Relaxed structures from a DFT study of an O vacancy holding one H in amorphous SnO2

They can include metastable forms and reference structures, such as a clean host or a free molecule. Learned potentials proposed many of the starting structures, and made any amorphous part.

A periodic cell (HO103Sn52, charge +1), relaxed in r2SCAN:
156
Lattice="12.6788 0 0 0 12.6788 0 0 0 12.6788" pbc="T T T"
O 7.449 0.445 0.051
O 1.226 10.676 0.234
O 8.661 4.771 0.318
O 10.459 7.802 0.282
Sn 2.15 1.522 0.518
O 10.818 2.726 0.73
Sn 4.08 4.047 0.753
Sn 1.885 9.005 1.117
O 0.194 7.932 1.342
O 11.569 5.739 1.446
O 6.083 10.943 1.366
O 9.065 11.665 1.444
Sn 6.103 8.91 1.546
O 8.13 9.036 1.488
O 3.796 9.729 1.525
Sn 4.143 11.706 1.519
Sn 10.071 4.434 1.603
O 6.716 6.638 1.648
O 12.229 12.516 1.646
O 5.428 0.642 1.68
O 0.779 2.641 1.687
Sn 0.79 4.675 1.656
O 3.534 2.409 1.774
O 2.355 0.037 1.904
O 2.758 5.05 1.939
Sn 7.313 12.528 2.078
O 5.647 3.851 2.213
Sn 11.695 1.742 2.364
O 2.677 7.826 2.758
O 8.579 4.271 2.921
Sn 9.217 10.094 2.942
O 11.442 3.711 3.011
O 1.59 10.13 3.001
Sn 5.124 2.091 3.07
Sn 12.011 7.386 3.083
Sn 0.942 11.964 3.139
O 7.176 1.649 3.173
Sn 6.788 5.268 3.163
O 10.219 8.337 3.215
O 9.905 1.379 3.271
O 0.673 5.758 3.397
O 5.485 8.842 3.474
O 4.223 11.384 3.543
Sn 2.955 6.098 3.727
O 5.049 6.025 3.819
Sn 3.455 9.443 3.769
O 10.729 11.116 3.812
O 7.822 11.52 3.778
O 12.475 0.719 3.953
Sn 8.545 2.727 4.264
O 10.774 6.179 4.265
O 7.55 6.772 4.319
O 0.108 8.426 4.547
O 4.52 1.411 4.738
O 8.398 9.265 4.72
O 2.918 4.529 4.821
Sn 10.204 0.016 4.868
Sn 11.849 4.593 4.919
O 1.969 12.597 4.869
Sn 5.748 7.496 5.046
Sn 9.356 7.468 4.988
O 7.11 4.041 5.061
O 3.64 7.734 5.132
O 0.435 3.092 5.2
O 10.069 3.692 5.372
Sn 3.956 12.264 5.373
O 8.836 1.388 5.692
O 3.278 10.253 5.658
Sn 0.728 1.229 5.828
Sn 7.436 10.727 5.756
O 11.393 0.985 6.192
O 5.893 11.962 6.157
O 0.305 5.48 6.281
Sn 12.329 8.996 6.348
O 6.184 9.075 6.259
O 9.244 11.569 6.276
O 2.411 2.31 6.508
Sn 1.897 4.29 6.504
O 0.066 10.916 6.459
O 8.934 6.209 6.617
O 10.401 8.37 6.578
O 5.867 6.35 6.721
Sn 7.386 4.903 6.948
Sn 10.156 2.469 6.98
Sn 3.219 8.627 7.002
O 1.289 8.015 7.079
O 3.757 0.074 7.373
O 2.95 5.784 7.367
O 0.933 0.576 7.785
O 8.378 3.285 7.817
O 11.514 3.613 7.825
O 7.716 10.441 7.905
O 7.456 0.593 8.082
Sn 5.583 0.077 8.198
Sn 9.641 7.338 8.326
Sn 6.38 8.963 8.32
Sn 9.108 11.885 8.311
Sn 2.712 1.605 8.382
O 5.984 4.615 8.442
H 4.186 10.463 8.409
Sn 0.509 11.383 8.374
O 10.01 1.126 8.47
Sn 4.506 6.069 8.462
O 11.585 6.771 8.476
O 7.715 7.603 8.551
O 12.542 9.313 8.577
O 5.151 10.588 8.564
O 4.715 2.063 8.783
O 1.938 3.398 8.779
O 10.839 11.121 8.813
O 2.41 10.771 8.861
Sn 0.807 7.543 9.07
O 9.418 5.435 9.159
Sn 11.52 4.877 9.304
Sn 8.429 1.869 9.446
O 2.754 7.662 9.518
O 5.277 7.641 9.604
O 0.749 5.635 9.67
Sn 5.432 3.538 10.089
O 3.849 4.843 10.06
O 9.86 8.535 10.055
O 2.45 0.759 10.169
Sn 11.418 9.758 10.23
O 5.22 12.466 10.245
O 8.591 12.569 10.222
O 0.169 11.276 10.438
O 6.816 2.109 10.493
O 12.509 3.362 10.509
Sn 3.253 11.691 10.481
Sn 1.801 4.243 10.59
O 9.64 3.026 10.67
O 12.629 8.159 10.9
O 6.856 4.79 11.012
Sn 8.921 5.075 11.06
Sn 3.878 8.226 11.128
O 10.945 5.494 11.235
O 3.931 10.159 11.417
Sn 11.363 2.195 11.548
O 8.075 6.976 11.515
O 7.99 10.216 11.557
Sn 5.721 0.919 11.839
O 10.708 0.374 11.909
O 4.999 2.779 12.011
O 10.742 10.517 12.03
Sn 9.006 11.856 12.044
O 0.505 1.063 12.114
Sn 8.991 8.647 12.088
O 2.472 3.299 12.223
Sn 12.073 6.845 12.336
O 3.774 0.102 12.422
O 0.836 5.349 12.416
Sn 6.438 6.248 12.394
O 2.479 7.766 12.396
O 5.62 8.158 12.393
Sn 12.396 11.838 12.378
O 4.585 5.652 12.497

A periodic cell (HO103Sn52, charge +1), relaxed in HSE06:
156
Lattice="12.6788 0 0 0 12.6788 0 0 0 12.6788" pbc="T T T"
O 7.41 0.419 0.041
O 1.182 10.66 0.218
O 8.68 4.743 0.311
O 10.47 7.837 0.291
Sn 2.141 1.543 0.526
O 10.824 2.716 0.744
Sn 4.096 4.025 0.761
Sn 1.863 9.019 1.116
O 11.561 5.721 1.434
O 0.193 7.918 1.361
O 6.069 10.928 1.356
O 9.041 11.671 1.44
Sn 6.12 8.912 1.54
O 8.13 9.04 1.506
O 3.756 9.755 1.523
Sn 4.152 11.709 1.509
Sn 10.077 4.42 1.6
Sn 0.8 4.7 1.643
O 12.253 12.542 1.64
O 5.431 0.616 1.741
O 0.776 2.671 1.684
O 6.738 6.613 1.65
O 3.554 2.394 1.766
O 2.36 0.036 1.866
O 2.767 5.045 1.928
Sn 7.299 12.512 2.074
O 5.646 3.841 2.243
Sn 11.707 1.746 2.375
O 2.659 7.841 2.758
O 8.585 4.267 2.916
O 11.427 3.706 3.012
O 1.572 10.149 3.001
Sn 9.199 10.09 2.96
Sn 5.145 2.081 3.081
Sn 12.012 7.396 3.104
Sn 0.97 11.989 3.125
O 7.197 1.641 3.177
Sn 6.802 5.266 3.169
O 10.223 8.347 3.241
O 9.93 1.39 3.295
O 0.665 5.764 3.374
O 5.465 8.82 3.442
O 4.199 11.385 3.533
Sn 2.984 6.115 3.687
Sn 3.45 9.452 3.746
O 5.064 6.025 3.813
O 10.678 11.149 3.808
O 7.766 11.473 3.757
O 12.495 0.716 3.948
Sn 8.56 2.731 4.258
O 10.78 6.185 4.274
O 7.552 6.776 4.323
O 0.088 8.425 4.575
O 4.516 1.403 4.732
O 8.415 9.266 4.748
O 2.912 4.558 4.781
Sn 10.205 0.035 4.885
Sn 11.849 4.582 4.893
O 1.975 12.617 4.865
Sn 5.747 7.493 5.037
Sn 9.359 7.468 5.001
O 7.133 4.049 5.06
O 3.646 7.73 5.104
O 0.444 3.087 5.167
O 10.084 3.695 5.378
Sn 3.953 12.257 5.362
O 3.276 10.243 5.633
O 8.849 1.412 5.691
Sn 0.735 1.241 5.828
Sn 7.432 10.73 5.75
O 5.883 11.953 6.145
O 11.402 1.01 6.181
O 6.183 9.071 6.237
O 0.291 5.447 6.266
O 9.213 11.601 6.269
Sn 1.903 4.308 6.445
Sn 12.332 8.975 6.38
O 2.382 2.348 6.544
O 0.075 10.884 6.497
O 8.908 6.221 6.631
O 10.414 8.341 6.594
O 5.871 6.356 6.717
Sn 7.378 4.903 6.943
Sn 10.154 2.481 6.986
Sn 3.215 8.609 6.972
O 1.282 8.002 7.109
O 3.763 0.1 7.353
O 2.97 5.737 7.359
O 0.96 0.555 7.764
O 8.375 3.292 7.815
O 11.489 3.604 7.874
O 7.689 10.454 7.88
O 7.442 0.586 8.095
Sn 5.577 0.079 8.171
Sn 9.639 7.329 8.34
Sn 6.369 8.963 8.285
Sn 9.084 11.88 8.31
O 9.984 1.116 8.446
Sn 2.715 1.611 8.399
O 5.984 4.628 8.439
H 4.189 10.445 8.383
Sn 0.559 11.369 8.381
Sn 4.498 6.068 8.465
O 11.582 6.771 8.499
O 5.147 10.581 8.543
O 7.732 7.655 8.569
O 12.56 9.313 8.605
O 4.712 2.064 8.794
O 10.774 11.062 8.796
O 1.94 3.362 8.86
O 2.435 10.766 8.87
Sn 0.804 7.543 9.104
O 9.419 5.44 9.177
Sn 11.52 4.885 9.324
Sn 8.429 1.867 9.437
O 2.743 7.628 9.552
O 5.257 7.659 9.567
O 0.747 5.627 9.674
Sn 5.432 3.55 10.083
O 3.863 4.854 10.061
O 9.877 8.514 10.078
O 2.464 0.716 10.158
Sn 11.408 9.769 10.224
O 5.238 12.465 10.209
O 8.601 12.58 10.228
O 0.127 11.306 10.408
O 6.82 2.125 10.476
Sn 3.304 11.683 10.461
O 12.486 3.387 10.556
Sn 1.792 4.248 10.612
O 9.632 3.017 10.67
O 12.615 8.157 10.914
O 6.861 4.798 11.016
Sn 8.918 5.067 11.064
Sn 3.875 8.227 11.124
O 10.933 5.512 11.239
O 3.952 10.151 11.394
O 8.083 6.963 11.549
Sn 11.347 2.203 11.56
O 8.017 10.211 11.577
Sn 5.726 0.922 11.793
O 10.708 0.387 11.917
O 5.004 2.77 11.995
O 10.751 10.547 12.015
Sn 9.007 11.861 12.047
O 0.514 1.07 12.117
Sn 9.004 8.636 12.071
O 2.48 3.308 12.234
Sn 12.056 6.85 12.348
O 3.83 0.1 12.417
O 0.835 5.372 12.42
Sn 6.445 6.236 12.409
O 2.496 7.796 12.409
O 5.61 8.133 12.413
Sn 12.394 11.855 12.366
O 4.611 5.619 12.516

A periodic cell (HO103Sn52, charge +1), relaxed in r2SCAN:
156
Lattice="12.6788 0 0 0 12.6788 0 0 0 12.6788" pbc="T T T"
O 10.503 7.869 0.235
O 8.656 4.821 0.336
Sn 2.242 1.536 0.532
O 0.895 10.544 0.479
O 10.789 2.692 0.719
Sn 4.131 4.063 0.869
Sn 1.874 8.968 1.198
O 8.147 9.14 1.326
O 6.065 10.932 1.345
O 8.999 11.735 1.293
O 11.562 5.716 1.434
O 0.227 7.83 1.376
O 3.74 9.769 1.52
Sn 4.148 11.732 1.513
Sn 10.074 4.41 1.6
Sn 6.098 8.932 1.587
O 12.226 12.574 1.606
O 0.803 2.637 1.662
Sn 0.819 4.668 1.656
O 6.815 6.689 1.729
O 3.535 2.435 1.904
O 2.317 12.666 1.858
O 5.38 0.579 1.963
O 2.761 5.088 1.986
Sn 7.265 12.576 1.985
O 5.671 3.866 2.321
Sn 11.73 1.747 2.352
O 2.693 7.838 2.813
Sn 9.261 10.084 2.832
O 8.617 4.287 2.948
O 11.485 3.696 2.997
Sn 11.974 7.329 3.069
O 10.186 8.283 3.143
O 1.575 10.1 3.127
Sn 0.922 11.931 3.108
O 7.226 1.668 3.171
Sn 5.145 2.118 3.183
Sn 6.812 5.275 3.219
O 9.95 1.371 3.263
O 0.654 5.704 3.427
O 5.477 8.853 3.482
O 4.158 11.389 3.584
O 7.858 11.489 3.646
O 10.744 11.108 3.716
O 5.04 6.037 3.82
Sn 2.948 6.115 3.803
Sn 3.451 9.461 3.861
O 12.465 0.667 3.976
Sn 8.589 2.71 4.26
O 10.768 6.136 4.275
O 7.521 6.782 4.382
O 0.078 8.348 4.537
O 8.443 9.235 4.625
Sn 10.313 0.011 4.831
O 4.591 1.47 4.892
O 2.959 4.506 4.855
Sn 11.936 4.571 4.896
O 1.995 12.584 4.897
Sn 9.355 7.426 4.978
O 7.13 4.019 5.061
Sn 5.688 7.485 5.07
O 0.512 3.033 5.236
O 3.631 7.779 5.205
O 10.147 3.663 5.338
Sn 3.978 12.33 5.428
Sn 7.532 10.72 5.562
O 8.921 1.354 5.68
O 3.539 10.284 5.809
Sn 0.781 1.183 5.894
O 6.159 9.211 6.109
O 5.981 11.859 6.052
O 11.435 0.937 6.246
H 5.322 9.726 6.153
O 9.275 11.51 6.238
O 0.367 5.428 6.285
Sn 12.327 8.925 6.332
O 12.652 10.869 6.398
Sn 1.952 4.214 6.542
O 10.378 8.333 6.544
O 8.886 6.183 6.629
O 2.466 2.227 6.687
O 5.862 6.332 6.711
Sn 10.211 2.484 6.959
Sn 7.325 4.877 6.955
O 1.317 8.011 7.098
Sn 3.192 8.84 7.339
O 4.055 0.106 7.53
O 2.931 5.648 7.496
O 0.965 0.48 7.813
O 8.403 3.319 7.75
O 11.545 3.615 7.835
O 7.469 0.694 7.976
O 7.561 10.719 8.126
Sn 5.928 12.145 8.107
Sn 9.167 12.017 8.238
Sn 9.592 7.298 8.284
Sn 0.394 11.324 8.332
Sn 4.525 6.218 8.43
O 11.555 6.729 8.445
O 7.694 7.877 8.357
O 10.024 1.212 8.503
O 5.885 4.6 8.467
O 12.421 9.262 8.533
O 2.277 10.428 8.456
Sn 2.759 1.477 8.604
O 5.071 10.212 8.664
O 10.852 11.183 8.799
O 1.921 3.251 8.952
Sn 0.77 7.515 9.047
O 9.368 5.435 9.166
Sn 11.521 4.867 9.321
Sn 8.354 1.972 9.362
Sn 6.76 9.207 9.415
O 2.735 7.779 9.501
O 0.751 5.623 9.674
O 4.313 2.088 9.847
O 5.354 7.601 9.88
Sn 3.562 11.196 9.857
O 2.417 0.083 9.995
O 9.804 8.501 9.977
O 5.406 12.238 10.114
O 8.53 12.635 10.143
O 3.792 5.09 10.163
Sn 11.341 9.716 10.208
Sn 5.356 3.775 10.293
O 6.781 2.276 10.405
O 0.118 11.126 10.473
O 12.47 3.389 10.554
Sn 1.838 4.276 10.645
O 9.598 3.044 10.668
O 12.593 8.143 10.868
O 6.871 4.927 11.028
Sn 8.927 5.106 11.077
O 7.663 9.974 11.129
O 10.935 5.526 11.23
Sn 3.848 8.076 11.244
O 3.756 10.044 11.38
Sn 5.484 1.05 11.479
Sn 11.314 2.184 11.517
O 8.082 7.035 11.512
O 10.74 0.305 11.816
O 10.277 10.435 11.86
Sn 8.835 11.937 11.935
O 0.6 1.1 12.048
Sn 9.002 8.709 12.052
O 5.235 2.94 12.237
O 2.573 3.314 12.26
Sn 12.087 6.845 12.339
Sn 12.5 11.931 12.329
O 0.84 5.324 12.411
O 3.844 0.272 12.484
Sn 6.493 6.292 12.487
O 2.401 7.697 12.463
O 5.615 8.173 12.485
O 7.191 0.388 12.582
O 4.64 5.694 12.622

A periodic cell (HO103Sn52, charge +1), relaxed in HSE06:
156
Lattice="12.6788 0 0 0 12.6788 0 0 0 12.6788" pbc="T T T"
O 10.473 7.946 0.203
O 8.681 4.758 0.326
O 0.928 10.545 0.429
Sn 2.271 1.577 0.559
O 10.803 2.68 0.738
Sn 4.164 4.056 0.882
Sn 1.862 8.98 1.192
O 8.126 9.168 1.328
O 6.044 10.95 1.319
O 8.995 11.773 1.313
O 11.533 5.733 1.437
O 0.195 7.864 1.38
O 3.714 9.805 1.515
Sn 4.147 11.75 1.513
Sn 10.084 4.399 1.601
Sn 0.846 4.7 1.63
Sn 6.093 8.965 1.561
O 12.289 12.599 1.605
O 0.812 2.674 1.676
O 6.856 6.646 1.721
O 2.336 0.014 1.861
O 3.564 2.446 1.923
O 5.388 0.57 2.001
O 2.785 5.104 1.966
Sn 7.256 12.565 1.991
O 5.693 3.85 2.343
Sn 11.758 1.751 2.367
O 2.664 7.865 2.795
O 8.63 4.275 2.947
Sn 9.234 10.067 2.861
O 11.473 3.692 2.994
Sn 11.967 7.334 3.074
O 1.569 10.13 3.127
Sn 0.973 11.968 3.13
O 7.244 1.65 3.188
Sn 5.17 2.112 3.202
Sn 6.839 5.272 3.213
O 10.178 8.285 3.16
O 9.983 1.385 3.286
O 0.648 5.711 3.386
O 5.458 8.831 3.434
O 4.143 11.39 3.584
O 7.791 11.425 3.63
Sn 2.99 6.145 3.747
O 10.681 11.138 3.715
O 5.067 6.035 3.791
Sn 3.448 9.467 3.838
O 12.477 0.655 3.983
Sn 8.605 2.712 4.259
O 10.771 6.139 4.275
O 7.528 6.785 4.38
O 0.056 8.341 4.547
O 8.467 9.233 4.675
Sn 10.321 0.03 4.846
O 2.965 4.539 4.788
O 4.579 1.452 4.886
Sn 11.931 4.558 4.857
O 2.006 12.611 4.918
Sn 9.359 7.415 4.991
Sn 5.688 7.478 5.047
O 7.153 4.025 5.059
O 3.636 7.759 5.135
O 0.528 3.024 5.193
O 10.164 3.661 5.343
Sn 3.983 12.31 5.433
Sn 7.535 10.717 5.58
O 8.936 1.376 5.681
O 3.534 10.261 5.787
Sn 0.787 1.198 5.918
O 6.142 9.212 6.056
H 5.303 9.715 6.114
O 5.981 11.85 6.053
O 11.446 0.966 6.24
O 0.352 5.4 6.243
O 9.258 11.547 6.236
Sn 1.955 4.232 6.438
Sn 12.334 8.886 6.351
O 12.657 10.819 6.419
O 8.877 6.171 6.633
O 10.398 8.289 6.555
O 2.417 2.273 6.748
O 5.846 6.317 6.682
Sn 7.315 4.883 6.948
Sn 10.207 2.5 6.968
O 1.297 7.982 7.139
Sn 3.193 8.793 7.328
O 4.059 0.109 7.517
O 2.946 5.538 7.508
O 8.389 3.322 7.748
O 0.987 0.436 7.803
O 11.519 3.609 7.883
O 7.464 0.674 8.002
O 7.562 10.713 8.093
Sn 5.925 12.137 8.1
Sn 9.156 12.01 8.247
Sn 9.592 7.279 8.29
O 7.701 7.864 8.324
Sn 0.414 11.289 8.328
Sn 4.506 6.213 8.411
O 9.997 1.208 8.482
O 5.896 4.631 8.474
O 11.553 6.725 8.473
O 2.29 10.395 8.451
Sn 2.765 1.467 8.637
O 12.424 9.263 8.567
O 5.092 10.226 8.644
O 10.837 11.169 8.779
O 1.877 3.142 9.114
Sn 0.753 7.52 9.098
O 9.374 5.43 9.184
Sn 11.524 4.875 9.347
Sn 8.347 1.971 9.351
Sn 6.736 9.17 9.365
O 2.698 7.74 9.553
O 0.753 5.612 9.678
O 4.359 2.079 9.817
Sn 3.587 11.166 9.827
O 5.323 7.59 9.855
O 2.449 0.04 9.984
O 9.8 8.498 9.957
O 5.403 12.244 10.098
O 3.795 5.074 10.154
Sn 11.31 9.736 10.21
O 8.561 12.645 10.168
Sn 5.36 3.779 10.289
O 6.794 2.286 10.411
O 0.072 11.154 10.472
O 12.433 3.432 10.615
O 9.585 3.025 10.674
Sn 1.845 4.293 10.675
O 12.558 8.156 10.89
O 6.871 4.917 11.044
Sn 8.92 5.098 11.084
O 7.546 9.855 11.068
O 10.914 5.551 11.238
Sn 3.839 8.07 11.236
O 3.783 10.026 11.344
Sn 5.49 1.05 11.455
Sn 11.291 2.216 11.532
O 8.093 7 11.547
O 10.805 0.326 11.845
O 10.159 10.455 11.798
Sn 8.95 8.728 12.002
Sn 8.908 12.056 11.984
O 0.669 1.134 12.056
O 5.215 2.928 12.217
O 2.567 3.366 12.313
Sn 12.606 11.985 12.32
O 0.816 5.373 12.419
Sn 12.03 6.873 12.36
O 3.867 0.309 12.508
Sn 6.495 6.282 12.497
O 2.427 7.713 12.488
O 5.589 8.137 12.515
O 7.196 0.404 12.589
O 4.661 5.664 12.619
